DFT-r2SCAN predicts that Cs₃ReO₅ (space group Cmcm, No. 63) has a single-crystal elastic constant C11 of 59.3 GPa, a single-crystal elastic constant C12 of 17.1 GPa, a single-crystal elastic constant C13 of 26.4 GPa, a single-crystal elastic constant C22 of 41.0 GPa, a single-crystal elastic constant C23 of 25.1 GPa and a single-crystal elastic constant C33 of 57.8 GPa.